Simulation summary

DFT (PBEsol) predicts that ZrFe2In5 intermetallic in I4/mmm, No. 139 has a calculated density of 8.676 g/cm³, a mean nearest-neighbor separation of 2.776 Å, an a-axis length of 4.261 Å, a lattice parameter c of 16.38 Å and a ⟨d⟩ from the Fe site to its 12 NNs of 2.838 Å.